First-principles data

- ScTi$_2$FeO$_6$ (R3, No. 146): WC density of states within about 0.2 eV of the Fermi energy 0.383 states/eV per atom, degree of spin polarisation around E$_F$ -98.44 %, largest local spin magnetic moment μ$_{spin}$ 3.368 μB
- BaRhIrSi$_2$ (I$\bar{4}$m2, No. 119): GGA-PBEsol volume per atom 19.6 Å³/atom
- Mg2BeCd3Te6 (P3m1): r2SCAN meta-GGA electron band mass 0.15 m_e
- C$_{10}$H$_8$Cl$_2$F$_2$N$_2$Pt (P$\bar{1}$, No. 2), at 1 GPa: r2SCAN+D3(BJ) distance from Pt to its farthest first-shell neighbor 2.006 Å, dilatation ΔV/V -6.394 %